Computed values

rev-vdW-DF2 on r2SCAN+rVV10 geometries predicts that one Kr atom in amorphous LaAlO3 (at one cell's bottleneck, centred 1.93 Å from the nearest atom of the undisturbed glass, closest contact Kr to O 2.66 Å) (remark: not checked against measurements; a learned potential made the glass; bonds of the glass change) has an Ea for permeation (highest transition state on the easiest route through the glass vs. the free gas) of 3.19 eV and an activation energy for diffusion, from the most stable site to the top of the easiest path through the glass of 1.83 eV. LAK ΔSCF on r2SCAN geometries predicts that an O atom (bonded to 1 W at 2.10 Å and 2 Hf at 2.13 to 2.17 Å; 2.5 Å from the defect's centre; 2.2 Å into the monoclinic HfO2(010) from the electrode's outer plane) at an O vacancy (3.9 Å into the monoclinic HfO2(010) from the electrode's outer plane) in a stack of monoclinic HfO2(010) between W(110) electrodes with 5.6 more O per nm² (remark: atoms' shifts narrowly missed their lab check; one small model of the interface; includes a wider rearrangement of the stack) has an O 1s core-level shift relative to the same atom in the defect-free structure of -0.86 eV. r2SCAN+rVV10 gives the reaction Sc(C2H5)* + F* + Zn(C2H5)2(g) → Sc(C2H5)2* + ZnF(C2H5)(g) at a top Sc atom (originally bonded to 5 F) on ScF3(100) at its fivefold site (1.62 nm² cell) (remark: not checked against measurements; includes a rearrangement of the surface) a reaction energy of the ligand's uptake of 1.08 eV. r2SCAN ΔSCF gives a Zn atom (with a share of the trapped electrons; neighbours O at 1.94, 1.98 and 2.02 Å; nearest metal Zn at 2.42 Å; 2.9 Å from the defect) at an O vacancy holding one H (charge -1; as H on metal; the missing O was bonded to 3 In and 2 Zn; nearest metals In at 1.8 Å, Zn at 2.1 Å, In at 2.3 Å, In at 2.8 Å and Zn at 2.9 Å) in amorphous indium-zinc oxide (1:2 In:Zn) (remark: not checked against measurements; a learned potential made the glass; it may ionize in a larger cell; metals trap two of the electrons, and in HSE06 such forms are almost never as stable as charge +1; without the cell's charged background, about 0.2 eV higher per unit of positive charge) a Zn 2p BE shift vs. mean Zn BE of the defect-free film of -0.06 eV. HSE gives silver replacing silicon (AgSi) in 3C-SiC (No. 216) (3C polytype, charge +1, spin 1, about C3v symmetry, nucleus: Si with 4 C at 1.87 to 1.89 Å, 3.76 Å from the atom with the most spin, mean of 3 alike) (remark: the isotropic part lacks core polarization) a ²⁹Si principal hyperfine coupling constant (smallest in magnitude) of -3.20 MHz, a median-magnitude eigenvalue of A(²⁹Si) of -3.44 MHz and a ²⁹Si A-tensor eigenvalue of greatest magnitude of -4.13 MHz. r2SCAN+rVV10 gives the band of the antisymmetric W-O stretch of O bonded to Mo and two W (one mode per cell) at the reacting site after the step MoO2Cl2 → MoO2Cl* + Cl* on bare W(110) (1.1 nm² cell) (remark: the product may have lower forms) an average length of the bonds undergoing the stretching vibration of 2.160 Å and a bond-parallel Cartesian force constant k∥ between the two bonded atoms of 5.9 eV/Å². optB88-vdW on rev-vdW-DF2 geometries gives an ordered monolayer of the silanetriol C4H12O3Si (O-H* + R-Si(OH)3 → O-Si(OH)2R* + H2O, R = butyl) on m-ZrO2(-111) (hydroxylated, 4.5 bridging OH per nm²) (grafting density 2.25 molecules/nm², 1 per simulation cell) (remark: this kind of calculation missed its lab check; such changes were mostly too negative; the silanes aren't cross-linked; protons moved, so the layer isn't quite the equation's product; includes a rearrangement of the surface) a work function shift relative to the uncoated surface, from the vacuum potential step in the absence of band bending of -0.70 eV. r2SCAN+rVV10 predicts that the band of the twist of CH2 bonded to two C (mixed with the wag of CH2 bonded to two C; the higher in wavenumber of 2 such; one mode per cell) at the reacting site after the step Ru(chd)(CO)3 → Ru(chd)(CO)2* + CO (chd = 1,3-cyclohexadiene) on α-cristobalite SiO2(101) slab bearing 4.9 single silanols (≡Si-OH) per square nanometer of surface (cell area 1.6 nm²) (remark: the product may have lower forms) has a contribution of the assigned motion to the band of 41 %. LDA predicts that tetragonal (P42/nmc) ZrO2 with Sc on 3.12% of the cation sites and Cl on 1.56% of the anion sites (stress-free, one quasi-random Zr31ScO63Cl cell) (remark: the same calculation in r2SCAN+rVV10 missed its lab check) has an energy difference from the polar Pca2_1 phase, E − E(Pca2_1) of 29.5 meV per formula unit. ωB97M-V//r2SCAN+rVV10 gives the SiH2Cl2/β-Si3N4(10-10) adsorption system with site densities of 4.5 per nm² for NH2 and 4.5 per nm² for NH (molecularly adsorbed at 0.76 per nm²) (remark: not checked against measurements) an adsorbate binding energy Eb (more negative = stronger binding) of -0.94 eV. ωB97X-D3(BJ) gives the gas-phase formation of RhH(acac)F(CO) from Rh(acac)(CO) and HF via oxidative addition (acac: acetylacetonate) (remark: a species has a lower, rearranged form) a F···H separation in the product after cleavage of this bond of 2.54 Å, a Mayer bond order (MBO) of the cleaved F–H bond in the product of 0.00, a new Rh–F bond length in the product of 1.93 Å, a Mayer bond index for the Rh-F bond formed in the product of 0.75, a new Rh–H bond length in the product of 1.49 Å and a Mayer bond index for the Rh-H bond formed in the product of 0.99. harmonic transition-state theory on r2SCAN+rVV10//rev-vdW-DF2 gives the reaction SiCl4* → SiCl3* + Cl* on Si-terminated CoSi2(111) precovered with 16.1 Si per nm² (1.12 nm² cell) (remark: the same calculation in rev-vdW-DF2 missed its lab check on clean surfaces' barriers; may be too fast, as any rise to the separated fragments isn't counted) a log10 k_fwd (s⁻¹) at 200 °C of 2.7, a log10 k_fwd (s⁻¹) at 300 °C of 4.4, a log10 k_fwd (s⁻¹) at 400 °C of 5.6 and a log10 of the reaction probability per gas-surface collision at 300 °C of -8.3.